Simulation summary

Calculations on the reaction MoO2Br* + H2 → MoHOBr(OH)* on amorphous TiO2 (4.1 OH per nm²) that has undergone O-H* + MoO2Br2 → O-MoO2Br* + HBr (lateral cell area: 1.46 nm²) with r2SCAN+rVV10 (remark: one patch of a glass that a learned potential made; the precursor's own reaction is doubtful) yield a r(H–O) for the bond formed, product structure of 0.97 Å and a r(Mo–H) for the bond formed, product structure of 1.66 Å.
Calculations on the reaction Mo(PhEt)(PhEt·H)* + H2 → MoH(PhEt)(PhEt·H)* + H* (with that H on an atom that held the fragment) on methylated amorphous SiO2 (a model of SiOCH), with 2.8 Si-CH3 and 1.4 OH per nm², carrying the product of O-H* + Mo(PhEt)2 → O-Mo(PhEt)(PhEt·H)* (1.45 nm² cell) with r2SCAN+rVV10 (remark: a product has no bond to the surface, and might desorb; one patch of a glass that a learned potential made; other bonds change too; the precursor's own reaction is doubtful; the slab may have a lower form) yield a r(H–O) for the bond formed, product structure of 0.98 Å and a r(Mo–H) for the bond formed, product structure of 1.73 Å.
With r2SCAN+rVV10, we obtain for the reaction Ru(EtCp)* + H2 → RuH(EtCp)* + H* (with that H on an atom that held the fragment) on hydroxylated monoclinic ZrO2(-111), with 4.5 bridging OH per nm², carrying the product of O-H* + Ru(EtCp)(NC4H4) → O-Ru(EtCp)* + pyrrole (lateral cell area: 1.33 nm²) (remark: the precursor's own reaction is doubtful) a r(H–O) for the bond formed, product structure of 0.96 Å and a r(Ru–H) for the bond formed, product structure of 1.73 Å.
With r2SCAN+rVV10, we obtain for the reaction MoOCl3* + H2 → MoHCl3(OH)* on amorphous MoO3 with 4.1 OH per nm² (a model of molybdenum's native oxide), carrying the product of MoOCl4 → MoOCl3* + Cl* (lateral cell area: 1.46 nm²) (remark: one patch of a glass that a learned potential made; the precursor's own reaction is doubtful) a r(H–O) for the bond formed, product structure of 0.96 Å and a r(Mo–H) for the bond formed, product structure of 1.63 Å.
Calculations on the reaction Ru(EtCp)* + H2 → RuH(EtCp)* + H* (with that H on an atom that held the fragment) on amorphous WO3 with 4.1 OH per nm² (a model of tungsten's native oxide), carrying the product of O-H* + Ru(EtCp)(dmpd) → O-Ru(EtCp)* + Hdmpd (lateral cell area: 1.46 nm²) with r2SCAN+rVV10 (remark: one patch of a glass that a learned potential made; the precursor's own reaction is doubtful; the reference surface relaxed to a lower form) yield a r(H–O) for the bond formed, product structure of 0.97 Å and a r(Ru–H) for the bond formed, product structure of 1.59 Å.
With r2SCAN+rVV10, we obtain for the reaction C3H9Si* + H2 → C3H10Si + H* at a full inhibitor layer of (dimethylamino)trimethylsilane (bound by SiMe3(NMe2) + H* → SiC3H9* + C2H7N; 2.8 per nm²) on wurtzite CoO(0001) with 5.7 bridging OH per nm² (a model of native cobalt oxide) (lateral cell area: 1.40 nm²) a r(H–O) for the bond formed, product structure of 0.96 Å.
Calculations on the reaction C2H5O* → C2H4 + OH* at a full inhibitor layer of ethanol (bound by EtOH → C2H5O* + H*; 5.1 per nm²) on bare C54 TiSi2(001) surface (lateral cell area: 1.57 nm²) with r2SCAN+rVV10 (remark: the slab has a lower form) yield a r(H–O) for the bond formed, product structure of 0.98 Å.
Calculations on the reaction MoO2Br* + H2 → MoHOBr(OH)* on amorphous Ta2O5 with 4.7 OH per nm², carrying the product of O-H* + MoO2Br2 → O-MoO2Br* + HBr (1.27 nm² cell) with r2SCAN+rVV10 (remark: one patch of a glass that a learned potential made; the precursor's own reaction is doubtful; the reference surface relaxed to a lower form; the slab has a lower form) yield a r(H–O) for the bond formed, product structure of 0.97 Å and a r(Mo–H) for the bond formed, product structure of 1.69 Å.
With r2SCAN+rVV10, we obtain for the reaction Ru(EtCp)* + H2 → RuH(EtCp)* + H* (with that H on an atom that held the fragment) on a-Al2O3 (7.2 OH/nm²) bearing O-Ru(EtCp)* formed by O-H* + Ru(EtCp)(NC4H4) → O-Ru(EtCp)* + C4H4NH (lateral cell area: 1.11 nm²) (remark: one patch of a glass that a learned potential made; the precursor's own reaction is doubtful; the reference surface relaxed to a lower form; the slab has a lower form) a r(H–O) for the bond formed, product structure of 1.04 Å and a r(Ru–H) for the bond formed, product structure of 1.69 Å.
With r2SCAN+rVV10, we obtain for the reaction Ru(CO)3(tmm·H)* + H2 → RuH(CO)3(tmm·H)* + H* (with that H on an atom that held the fragment) on disordered RuO2 layer on Ru(0001), with 3.8 OH per nm² (a model of ruthenium's native oxide), carrying the product of O-H* + Ru(tmm)(CO)3 → O-Ru(CO)3(tmm·H)* (lateral cell area: 1.57 nm²) (remark: one patch of a glass that a learned potential made; the reference surface relaxed to a lower form) a r(H–O) for the bond formed, product structure of 0.97 Å and a r(Ru–H) for the bond formed, product structure of 1.64 Å.